Calculated properties

HSE06 gives BaCuSi2 in R-3m, No. 166 an electronic density of states near the Fermi level (within about 0.2 eV) of 0.305 states/eV per atom. r²SCAN gives In2GaTe3 in P-3m1, No. 164 (ε_biax = -1% in the (0001) plane) an electronic density of states near the Fermi level (within about 0.2 eV) of 0.386 states/eV per atom, an orientationally averaged unscreened plasma frequency of 5.392 eV, an intraband plasma energy for polarisation parallel to the basal plane of 5.365 eV, a (ρλ)_avg over directions of 15.39 10⁻¹⁶ Ω m², a product of resistivity and electron mean free path in the ab plane of 15.40 10⁻¹⁶ Ω m² and a ρ0 × λ (∥ c) of 15.37 10⁻¹⁶ Ω m². SCAN predicts that HfPdAl2 in P4/mmm has an electronic density of states near the Fermi level (within about 0.2 eV) of 0.396 states/eV per atom and a mean Fermi speed of 6.427 10⁵ m/s. r²SCAN gives Ra2YMoO6 in Fm-3m, No. 225 (ε_biax = -1.5% in the (001) plane) an electronic density of states near the Fermi level (within about 0.2 eV) of 0.379 states/eV per atom, a strain energy Es of 7.019 meV/atom and a mean in-plane stress σ∥ (positive = tensile) of -5.106 GPa. mBEEF gives Ag3CuAl2 in Pm, No. 6 an electronic density of states near the Fermi level (within about 0.2 eV) of 0.238 states/eV per atom. optB88-vdW predicts that Sn4SiGe3 in R3m has an electronic density of states near the Fermi level (within about 0.2 eV) of 0.138 states/eV per atom. r²SCAN gives La2PtAuZn4 in Amm2, No. 38 an electronic density of states near the Fermi level (within about 0.2 eV) of 0.522 states/eV per atom. r2SCAN-L gives HfZrCSb in P-6m2, No. 187 an electronic density of states near the Fermi level (within about 0.2 eV) of 0.489 states/eV per atom. OFR2 gives C49 ZrSi2 (ε_biax = -1% in the (001) plane) an electronic density of states near the Fermi level (within about 0.2 eV) of 0.220 states/eV per atom, a strain energy Es of 2.619 meV/atom and a mean in-plane stress σ∥ (positive = tensile) of -2.570 GPa. LDA predicts that SrMgCu2Zn2 in P-3m1 has an electronic density of states near the Fermi level (within about 0.2 eV) of 0.457 states/eV per atom. r²SCAN gives famatinite-type Cu3AsSe4 (+4.5% [110]/[001] shear strain) an electronic density of states near the Fermi level (within about 0.2 eV) of 0.275 states/eV per atom, a strain energy Es of 4.824 meV/atom and a σ_shear of 1.587 GPa. r²SCAN predicts that VNbCN in I41md, No. 109 has an electronic density of states near the Fermi level (within about 0.2 eV) of 0.650 states/eV per atom. vdW-DF2 gives PdMn8 in I4/mmm, No. 139 an electronic density of states near the Fermi level (within about 0.2 eV) of 1.435 states/eV per atom. SCAN predicts that Sc6Ga2N in Fm-3m, No. 225 has an electronic density of states near the Fermi level (within about 0.2 eV) of 0.903 states/eV per atom. r2SCAN+rVV10+SOC gives GeSc2Te4 in R3m, No. 160 an electronic density of states near the Fermi level (within about 0.2 eV) of 0.198 states/eV per atom. WC predicts that Sc4PdAg3 in P4/mmm, No. 123 has an electronic density of states near the Fermi level (within about 0.2 eV) of 0.838 states/eV per atom.